Simulation summary

According to LDA, tetragonal Mn2RuAuSb2 [P-4m2, no. 115] ([110] axis strained uniaxially by +2%) has a net spin moment of 1.17 μB per atom.
At the r²SCAN level, tetragonal Mn2Nb5 [I4/mmm, no. 139] (in the Ta2Nb5 lattice) shows a net spin moment of 0.82 μB per atom.
According to LDA, rhombohedral VPbO2 [R-3m, no. 166] (up-up-down-down spin configuration) has a net spin moment of 0.00 μB per atom.
According to HSE, GdPd2Ga3 [P6/mmm] (on the lattice of GdPd2Al3) has a net spin moment of 1.19 μB per atom.
At the r²SCAN level, MnOsSi2 [P21] shows a net spin moment of 0.60 μB per atom.
According to BLYP, fcc Ni has a net spin moment of 0.59 μB per atom. In experiments on it, the saturation moment per atom is 0.6 μB (bulk).
At the GGA-PBEsol level, monoclinic IrPtCo6Si4 [Pm, no. 6] (+1% equibiaxial strain in (001), other strain components zero) shows a net spin moment of 0.22 μB per atom.
At the PBEsol+SOC level, hexagonal H4MnNBr3 [P63, no. 173] (remark: not the ground state) shows a net spin moment of 0.56 μB per atom.
At the optB88-vdW level, monoclinic MnPt3Se8 [C2/m, no. 12] shows a net spin moment of 0.25 μB per atom.
At the LDA level, CrIr3 [Pm-3m] shows a net spin moment of 0.25 μB per atom.
According to r²SCAN, tetragonal TiCo8 [I4/mmm, no. 139] (remark: doubtful) has a net spin moment of 1.35 μB per atom.
According to GGA-PBEsol, hexagonal Mn3Si [P63/mmc, no. 194] (parallel spin alignment) has a net spin moment of 0.97 μB per atom.
At the PBEsol+SOC level, tetragonal USbAs [P4/nmm, no. 129] (remark: doubtful) shows a net spin moment of 0.34 μB per atom.
At the PBEsol+U+SOC level, tetragonal DyCuNiGe2 [I-4m2, no. 119] ([100] axis strained uniaxially by -4.5%) shows a net spin moment of 0.99 μB per atom.
According to optPBE-vdW, orthorhombic Ti2NbCo3 [Amm2, no. 38] has a net spin moment of 0.44 μB per atom.
According to r2SCAN+D3(BJ), Mo2VSe4Te2 [P3m1] has a net spin moment of 0.11 μB per atom.